Compound & Symmetry & Case & Method & Remark & Result & measured \\
\hline
TiRuRhAl & F-43m & (110) surface & r²SCAN & - & work function 4.50 eV & - \\
K5Te & Pmmn & (012) surface & r²SCAN & - & work function 2.24 eV & - \\
NaPrSnSe3 & C2 & - & r2SCAN+rVV10 & - & formation energy -1.43 eV per atom & - \\
Y6WO12 & R-3 & - & r²SCAN & - & lattice thermal conductivity in its best direction at 300 K by the Boltzmann equation in r2SCAN 5.41 W/(m K) & - \\
monoclinic V6C5 & C2/m & - & r²SCAN & - & shear modulus 185 GPa; Young's modulus 444 GPa & - \\
Mg2GaTi9N12 & P-3m1 & - & r²SCAN & - & magnetic moment 0.00 μB per atom & - \\
Ag2Hg & Immm & - & r²SCAN & - & shear modulus 19 GPa; Young's modulus 53 GPa & - \\
TaNbS4 & R3m & - & optB86b-vdW & - & formation energy -1.13 eV per atom & - \\
YIr2Ge2 & P4/nmm & - & r2SCAN, with independent particles & - & film's extinction coefficient k at 193 nm 1.81; film's refractive index n at 193 nm 2.14; thickness for an optical density of 3 at 193 nm 58 nm & - \\
Se3S & P3121 & temperature: 600, bands: hse06, carriers: holes, doping: 19 & strained cells' stresses (r2SCAN) & - & longitudinal modulus, as AMSET was given it 22 GPa & - \\
PbTiO3 & R3m & - & r2SCANh & - & static dielectric constant 192.2 & PbTiO3 (perovskite, P4mm): static permittivity 200 (approximate value) \\
Ti2NbO & P21 & spin-orbit: if heavy & isotropic Eliashberg theory in r2SCAN & - & superconducting temperature by isotropic Eliashberg theory 0.6 K & - \\
Lu3Mg2GaTi2O12 & I41/acd & - & r²SCAN & - & magnetic moment 0.00 μB per atom & - \\
Rb6MnInO6 & P21 & - & r2SCAN+U & the magnetic order is undecided & largest atomic moment 3.15 μB; magnetisation 0.16 T; lead of parallel spins over the best other order 0.0 meV per magnetic atom & - \\
NiMn4N5 & I4/m & - & r²SCAN & - & shear modulus 138 GPa; Young's modulus 345 GPa & - \\
RuBeP & Pnma & (210) surface & PBEsol & - & work function 4.67 eV & - \\